{"compound": "BeZnSe2", "space_group": "I-42d, no. 122", "system": "(110) surface plane, film thickness 3.9 Å", "method": "HSE06@PBE", "electron affinity [eV]": 2.77}
{"compound": "InGaSeTe", "space_group": "Cm, no. 8", "system": "2D slab, 1-layer-thick film", "method": "PBE+D3(BJ)", "electron affinity [eV]": 4.14}
{"compound": "CdSnSb2", "space_group": "R3m, no. 160", "system": "(11-20) surface plane, film thickness 9.4 Å", "method": "GGA-PBE", "electron affinity [eV]": 4.43}
{"compound": "LiOH", "system": "2D slab", "method": "GGA-PBE", "electron affinity [eV]": 1.19}
{"compound": "Si", "system": "(001) surface plane, 16.3 Å thick hydrogen-passivated film", "method": "LDA", "electron affinity [eV]": 4.17}
{"compound": "monoclinic ZrO2", "system": "(010) surface plane, film thickness 5.2 Å", "experiment": "ZrO2 (phase not stated): electron affinity = 2.5 eV", "method": "GGA-PBE", "electron affinity [eV]": 1.74}
{"compound": "h-MgO", "system": "(11-20) surface plane, film thickness 5.2 Å", "experiment": "MgO (Fm-3m): electron affinity = 0.85 eV", "method": "HSE06@PBE", "electron affinity [eV]": 2.08}
{"compound": "InGaAl2N4", "space_group": "P3m1, no. 156", "system": "(11-20) surface plane, film thickness 4.9 Å", "method": "GGA-PBE", "electron affinity [eV]": 4.30}
{"compound": "WTe2", "space_group": "R3m", "system": "sheet, 3 layers", "method": "GGA-PBE", "remark": "doubtful", "electron affinity [eV]": 3.79}
{"compound": "SnSeS", "space_group": "Imma", "system": "(110) surface, 13.3 Å film", "method": "revPBE+D3(BJ)", "electron affinity [eV]": 5.11}
{"compound": "In2AlAs3", "space_group": "P3m1, no. 156", "system": "(11-20) surface plane, film thickness 6.4 Å", "method": "GGA-PBE", "electron affinity [eV]": 4.56}
{"compound": "orthorhombic MgSiN2", "space_group": "Pna2_1, no. 33", "system": "(100) surface plane, film thickness 8.0 Å", "method": "GGA-PBE", "electron affinity [eV]": 2.67}
{"compound": "CsI", "system": "(110)-oriented slab, about 10 Å thick, with rubidium in place of the outermost cesium", "method": "r²SCAN", "electron affinity [eV]": 1.61}
{"compound": "InAlZnO4", "space_group": "R3m, no. 160", "system": "(11-20) surface plane, film thickness 6.6 Å", "method": "GGA-PBE", "electron affinity [eV]": 4.49}
{"compound": "LaBa2TaO6", "space_group": "C2/m, no. 12", "system": "(010) surface plane, film thickness 9.1 Å", "method": "PW91", "electron affinity [eV]": 2.50}
{"compound": "InSb3Se3Te3", "space_group": "Cm", "system": "sheet, 1 layer", "method": "LDA", "remark": "doubtful", "electron affinity [eV]": 5.14}